Simulation summary

r²SCAN predicts that C substituting for Al complexed with Mg substituting for Al in sapphire (aluminum(III) oxide) (global-minimum configuration found for each charge state) (remark: not checked against measurements) has a (0/-1) thermodynamic transition level above the valence band edge of 4.25 eV, a rate of change with pressure of E<sub>T</sub> − E<sub>V</sub> for the (0/-1) level of -10 meV/GPa and a pressure coefficient of the energy separation from the (0/-1) level up to the CBM of 60 meV/GPa.
DD-r²SCAN gives Ti substituting for Hf complexed with a H interstitial defect in baddeleyite-type hafnium(IV) oxide (total magnetic moment 0 μB for q = -1 and 1 μB for q = -2, metastable configuration at q = -2) (remark: one charge is never the lowest (negative U); the pair isn't bound at some charges) a (-1/-2) thermodynamic transition level above the valence band edge of 4.73 eV and a (-1/-2) thermodynamic transition level below the conduction band edge of 1.85 eV.
r²SCAN with HSE06 band edges predicts that Ag substituting for Hf in ordered Hf<sub>0.5</sub>Zr<sub>0.5</sub>O<sub>2</sub> (space group P2<sub>1</sub>) (ordered phase of the alloy) (remark: less sure for a partly filled d or f shell; the host's gap may be too narrow) has a (+1/0) thermodynamic transition level above the valence band edge of 0.74 eV, a (+1/0) thermodynamic transition level below the conduction band edge of 4.96 eV, a (0/-1) thermodynamic transition level above the valence band edge of 1.32 eV, a (0/-1) thermodynamic transition level below the conduction band edge of 4.39 eV, a (-1/-2) thermodynamic transition level above the valence band edge of 2.03 eV and a (-1/-2) thermodynamic transition level below the conduction band edge of 3.67 eV.
r²SCAN with HSE06 band edges gives interstitial Ag in alpha-Ga2O3 (space group R-3c) (remark: a lower state may be missing; less sure for a partly filled d or f shell; an unsure finite-size correction; the carriers may be the host's own; a charge may not be stable; the host's gap may be too narrow) a (+4/+3) thermodynamic transition level above the valence band edge of 0.66 eV and a (+4/+3) thermodynamic transition level below the conduction band edge of 3.97 eV.